RhPtAuIn [F-43m, cubic]
functional: DFT (r2SCAN)
mean Bader atomic volume of rhodium: 16.2 Å^3
mean Bader atomic volume of platinum: 18.4 Å^3
mean Bader atomic volume of gold: 17.3 Å^3
mean Bader atomic volume of indium: 14.0 Å^3

La2ScRh4As3 [P-4m2]
functional: DFT (r2SCAN)
mean Bader atomic volume of lanthanum: 20.8 Å^3
mean Bader atomic volume of scandium: 11.1 Å^3
mean Bader atomic volume of rhodium: 19.8 Å^3
mean Bader atomic volume of arsenic: 19.2 Å^3

C7H5BrO3 [P-1]
functional: r2SCAN+rVV10
mean Bader atomic volume of carbon: 9.1 Å^3
mean Bader atomic volume of hydrogen: 4.6 Å^3
mean Bader atomic volume of oxygen: 17.0 Å^3
mean Bader atomic volume of bromine: 36.1 Å^3

Ti2Zn2GaAl [P-6m2]
functional: DFT (r2SCAN)
mean Bader atomic volume of titanium: 11.9 Å^3
mean Bader atomic volume of zinc: 18.3 Å^3
mean Bader atomic volume of gallium: 18.0 Å^3
mean Bader atomic volume of aluminum: 12.7 Å^3

Li11Nb12O36 [P1, triclinic]
functional: DFT (r2SCAN)
mean Bader atomic volume of lithium: 3.1 Å^3
mean Bader atomic volume of niobium: 9.1 Å^3
mean Bader atomic volume of oxygen: 13.8 Å^3

ZrRhIrCu [Pmmm, orthorhombic]
functional: DFT (r2SCAN)
mean Bader atomic volume of zirconium: 11.7 Å^3
mean Bader atomic volume of rhodium: 16.8 Å^3
mean Bader atomic volume of iridium: 19.3 Å^3
mean Bader atomic volume of copper: 11.9 Å^3

CaCu3Ga2Sb2O12 [Pn-3, cubic]
functional: r2SCAN+U
mean Bader atomic volume of calcium: 11.1 Å^3
mean Bader atomic volume of copper: 9.7 Å^3
mean Bader atomic volume of gallium: 6.8 Å^3
mean Bader atomic volume of antimony: 8.6 Å^3
mean Bader atomic volume of oxygen: 11.4 Å^3

CrMnP2 [Pmc2_1, orthorhombic]
functional: DFT (r2SCAN)
mean Bader atomic volume of chromium: 9.9 Å^3
mean Bader atomic volume of manganese: 10.1 Å^3
mean Bader atomic volume of phosphorus: 18.0 Å^3

LiCuZrSe3 [P2_1/m, monoclinic]
functional: DFT (r2SCAN)
mean Bader atomic volume of lithium: 4.4 Å^3
mean Bader atomic volume of copper: 13.2 Å^3
mean Bader atomic volume of zirconium: 13.3 Å^3
mean Bader atomic volume of selenium: 31.7 Å^3

LiAcO2 [Cmcm, orthorhombic]
functional: DFT (r2SCAN)
mean Bader atomic volume of lithium: 2.8 Å^3
mean Bader atomic volume of actinium: 21.0 Å^3
mean Bader atomic volume of oxygen: 15.4 Å^3

ZnTiSn(PO4)3 [R3c, rhombohedral]
functional: r2SCAN+U
mean Bader atomic volume of zinc: 10.4 Å^3
mean Bader atomic volume of titanium: 8.1 Å^3
mean Bader atomic volume of tin: 9.5 Å^3
mean Bader atomic volume of phosphorus: 2.8 Å^3
mean Bader atomic volume of oxygen: 15.5 Å^3

Fe2Pd8Au [Immm, orthorhombic]
functional: DFT (r2SCAN)
mean Bader atomic volume of iron: 10.4 Å^3
mean Bader atomic volume of palladium: 16.2 Å^3
mean Bader atomic volume of gold: 17.2 Å^3

Y3NiIr [C2/m, monoclinic]
functional: DFT (r2SCAN)
mean Bader atomic volume of yttrium: 19.1 Å^3
mean Bader atomic volume of nickel: 23.4 Å^3
mean Bader atomic volume of iridium: 34.8 Å^3

Na4Pd3RhO8 [C2/m, monoclinic]
functional: DFT (r2SCAN)
mean Bader atomic volume of sodium: 8.0 Å^3
mean Bader atomic volume of palladium: 15.3 Å^3
mean Bader atomic volume of rhodium: 11.0 Å^3
mean Bader atomic volume of oxygen: 12.5 Å^3

Mg4Pd [I4_1/a, tetragonal]
functional: DFT (r2SCAN)
mean Bader atomic volume of magnesium: 10.8 Å^3
mean Bader atomic volume of palladium: 50.0 Å^3

SrRh5P3 [Cmcm, orthorhombic]
functional: DFT (r2SCAN)
mean Bader atomic volume of strontium: 17.9 Å^3
mean Bader atomic volume of rhodium: 16.1 Å^3
mean Bader atomic volume of phosphorus: 15.0 Å^3

In5Cl4F3 [C2/m, monoclinic]
functional: r2SCAN+rVV10
mean Bader atomic volume of indium: 25.9 Å^3
mean Bader atomic volume of chlorine: 31.3 Å^3
mean Bader atomic volume of fluorine: 14.9 Å^3

clinopyroxene CaFeGe2O6
functional: r2SCAN+U
mean Bader atomic volume of calcium: 11.8 Å^3
mean Bader atomic volume of iron: 9.4 Å^3
mean Bader atomic volume of germanium: 7.9 Å^3
mean Bader atomic volume of oxygen: 14.1 Å^3

La3RhIrPdSn3 [P-6, hexagonal]
functional: DFT (r2SCAN)
mean Bader atomic volume of lanthanum: 21.6 Å^3
mean Bader atomic volume of rhodium: 21.6 Å^3
mean Bader atomic volume of iridium: 27.0 Å^3
mean Bader atomic volume of palladium: 24.9 Å^3
mean Bader atomic volume of tin: 24.1 Å^3

Sc3CrFe8 [R3m, rhombohedral]
functional: DFT (r2SCAN)
mean Bader atomic volume of scandium: 10.9 Å^3
mean Bader atomic volume of chromium: 14.5 Å^3
mean Bader atomic volume of iron: 15.5 Å^3

Cu6Zn5Si [Cmmm]
functional: DFT (r2SCAN)
mean Bader atomic volume of copper: 12.4 Å^3
mean Bader atomic volume of zinc: 12.1 Å^3
mean Bader atomic volume of silicon: 13.9 Å^3

Li15Ta16O48 [R3]
functional: DFT (r2SCAN)
mean Bader atomic volume of lithium: 3.1 Å^3
mean Bader atomic volume of tantalum: 9.0 Å^3
mean Bader atomic volume of oxygen: 13.6 Å^3

Pd2HfGe [Cmcm]
functional: DFT (r2SCAN)
mean Bader atomic volume of palladium: 18.5 Å^3
mean Bader atomic volume of hafnium: 13.9 Å^3
mean Bader atomic volume of germanium: 15.1 Å^3

CaMg5Au6 [P2/m]
functional: DFT (r2SCAN)
mean Bader atomic volume of calcium: 12.2 Å^3
mean Bader atomic volume of magnesium: 6.0 Å^3
mean Bader atomic volume of gold: 30.1 Å^3

RbFeCl3·2H2O [Pcca, orthorhombic]
functional: r2SCAN+U
mean Bader atomic volume of rubidium: 28.1 Å^3
mean Bader atomic volume of iron: 10.5 Å^3
mean Bader atomic volume of oxygen: 17.7 Å^3
mean Bader atomic volume of hydrogen: 2.0 Å^3
mean Bader atomic volume of chlorine: 30.6 Å^3

La3Ag4Sn2 [C2/m, monoclinic]
functional: DFT (r2SCAN)
mean Bader atomic volume of lanthanum: 24.0 Å^3
mean Bader atomic volume of silver: 25.6 Å^3
mean Bader atomic volume of tin: 31.8 Å^3

Sc4Mo2In3C3 [C2/c]
functional: DFT (r2SCAN)
mean Bader atomic volume of scandium: 10.7 Å^3
mean Bader atomic volume of molybdenum: 16.6 Å^3
mean Bader atomic volume of indium: 27.5 Å^3
mean Bader atomic volume of carbon: 13.8 Å^3

FeC4O4Br2 [C2]
functional: r2SCAN+U+rVV10
mean Bader atomic volume of iron: 8.5 Å^3
mean Bader atomic volume of carbon: 9.2 Å^3
mean Bader atomic volume of oxygen: 19.3 Å^3
mean Bader atomic volume of bromine: 37.9 Å^3

Cu4OF6 [P4_2/nmc, tetragonal]
functional: r2SCAN+U
mean Bader atomic volume of copper: 9.0 Å^3
mean Bader atomic volume of oxygen: 12.0 Å^3
mean Bader atomic volume of fluorine: 11.4 Å^3

AlB2-type CaSi2 [P6/mmm]
functional: DFT (r2SCAN)
mean Bader atomic volume of calcium: 14.0 Å^3
mean Bader atomic volume of silicon: 23.6 Å^3

MgZn2MnS4 [I-42m, tetragonal]
functional: DFT (r2SCAN)
mean Bader atomic volume of magnesium: 6.3 Å^3
mean Bader atomic volume of zinc: 13.4 Å^3
mean Bader atomic volume of manganese: 14.1 Å^3
mean Bader atomic volume of sulfur: 30.0 Å^3

Li2PbCdBr6 [R3, rhombohedral]
functional: r2SCAN+rVV10
mean Bader atomic volume of lithium: 3.9 Å^3
mean Bader atomic volume of lead: 25.3 Å^3
mean Bader atomic volume of cadmium: 17.5 Å^3
mean Bader atomic volume of bromine: 36.9 Å^3